YScAlN$_3$ (space group Imm2, no. 44) was studied in r2SCAN (remark: doubtful: it includes the strain energy of another functional's geometry), where its formation energy equals -1.7 eV/atom.
TaVN$_2$ (space group P-6, no. 174) (-2% isotropic strain within the (0001) plane) was studied in PBE, where its volume equals 10 Å³/atom.